{"formula": "monoclinic HfO2", "sg": "P21/c", "case": "Ti on Hf's site next to interstitial F, charge -2, spin 1/2, about C1 symmetry, nucleus: Hf with 7 O at 2.02 to 2.27 Å, 3.34 Å from the atom with the most spin", "xc": "DD-PBE0 on HSE06 geometries", "N↑ − N↓ in the atom's Voronoi cell [electrons]": 0.001}
{"formula": "4H-SiC", "sg": "P63mc", "case": "Pd on Si's site, 4H polytype, charge -2, spin 1, on the hexagonal site of Si, about C3v symmetry, nucleus: Pd with 4 C at 2.09 to 2.14 Å, part of the defect and with the most spin", "xc": "PBEsol on HSE06 geometries", "remark": "the ground state is unsure", "N↑ − N↓ in the atom's Voronoi cell [electrons]": 0.637}